1. rhombohedral ZnSiF6 (No. 148): HSE06+D3 formation enthalpy -3.02 eV per atom
2. monoclinic LaBi3O6 (No. 13): DFT (r2SCAN) formation enthalpy -1.89 eV per atom
3. tetragonal CaPtGe3 (No. 107): DFT (r2SCAN) formation enthalpy -0.60 eV per atom
4. hexagonal BaNiSi3O9 (No. 188): DFT (r2SCAN) formation enthalpy -2.60 eV per atom